First-principles data

rhombohedral ordered ScIn$_{0.5}$Al$_{0.5}$O$_3$ (space group No. 146) (at 6 GPa) was studied in DFT (r2SCAN), where its static dielectric constant equals 14.1.